DFT results

[DFT (r2SCAN)] monoclinic AlV2W6 [C2/m]: size of the Al NMR quadrupolar coupling C_Q = 2.05 MHz, highest ν_NQR(Al) = 0.570 MHz
[DFT (r2SCAN)] hexagonal scandium monoxide [P63/mmc]: size of the O NMR quadrupolar coupling C_Q = 1.76 MHz, highest ν_NQR(O) = 0.527 MHz
[DFT (r2SCAN)] tetragonal AsNi5Sc [P4/mmm]: size of the As NMR quadrupolar coupling C_Q = 42.8 MHz, highest ν_NQR(As) = 21.4 MHz
[r2SCAN+rVV10] orthorhombic BaCuLaSSeTe [Pnma]: size of the La NMR quadrupolar coupling C_Q = 30.6 MHz, highest ν_NQR(La) = 6.23 MHz, V_zz(Cu) = 2.69 ×10²¹ V/m², Cu quadrupolar asymmetry parameter η_Q = 0.51, size of the Cu NMR quadrupolar coupling C_Q = 14.3 MHz, highest ν_NQR(Cu) = 7.47 MHz